Calculated properties

When the reaction O-H* + SiMe3(NHSiMe3) → O-SiMe2(NHSiMe3)* + CH4 (first ligand exchange) on a-SiO₂ surface with an areal OH density of 4.1 × 10¹⁴ cm⁻² (1.45 nm² cell) is calculated with transition-state theory on HSE06-D3(BJ)//r2SCAN+rVV10 with a CCSD(T) cluster correction (remark: r2SCAN+rVV10 missed its lab check on barriers; one patch of a glass that a learned potential made), the log10 surface reaction rate constant (s⁻¹, from the adsorbed state, 100 °C) is -8.9, the log10 surface reaction rate constant (s⁻¹, from the adsorbed state, 200 °C) is -4.1, the log10 surface reaction rate constant (s⁻¹, from the adsorbed state, 300 °C) is -1.0 and the log10 surface reaction rate constant (s⁻¹, from the adsorbed state, 400 °C) is 1.2. When the reaction H* + H* → H2(g) (recombinative desorption) at two neighbouring rebonded atoms at a step's foot (Ge-H and Ge-H) on otherwise clean Si(001)-(2×1) with rebonded SB step edges (4.73 nm² cell) is calculated with transition-state theory on RPBE//r2SCAN+rVV10 (remark: r2SCAN+rVV10 missed its lab check on barriers; a structure isn't fully relaxed; the steps were kept buckled, though a level form with spins is lower in some methods), the log10 of the rate coefficient for crossing the barrier, in s⁻¹, at 400 °C is 3.7, the log10 of the rate coefficient for crossing the barrier, in s⁻¹, at 600 °C is 5.9, the log10 of the rate coefficient for crossing the barrier, in s⁻¹, at 800 °C is 7.3 and the log10 of the rate coefficient for crossing the barrier, in s⁻¹, at 1000 °C is 8.2. We ran transition-state theory on HSE06-D3(BJ)//r2SCAN+rVV10 with a ωB97M-V cluster correction on the etch step (*Si)SiCl3 + Cl(g) → *Si• + SiCl4(g) (Cl• breaking the last Si-Si back bond; once the site has reacted with 2 Cl2; Ge in place of one of the site's Si neighbours) on silicon (100)-(2×1) with a single chlorine on each dimer atom (1.18 nm² cell) (remark: r2SCAN+rVV10 missed its lab check on barriers; a lower path may exist; includes the strain of a crowded layer; semilocal DFT tends to lower or remove radicals' barriers) and found that its log10 k_ads→TS (s⁻¹) at 25 °C, adsorbed state as reactant is 0.8, its log10 k_ads→TS (s⁻¹) at 250 °C, adsorbed state as reactant is 5.8 and its log10 k_ads→TS (s⁻¹) at 600 °C, adsorbed state as reactant is 8.5.